DFT results

crystal & space group & case & method & result \\
\hline
Ta₂NiAl₃ & No. 166 & - & MS-B86bl & average DOS within approximately ±0.2 eV of the Fermi level 0.506 states/eV per atom \\
NaY₂AgSe₄ & No. 10 & at 4 gigapascals & WC & calculated E_g^dir 1.766 eV \\
Sr₂YSbO₆ & No. 12 & in the Sr₂ScSbO₆ lattice & r2SCAN & calculated E_g^dir 5.385 eV \\
Ti₃Au₂NiGaAl₂ & No. 38 & - & PBEsol & E_f -0.54 eV per atom \\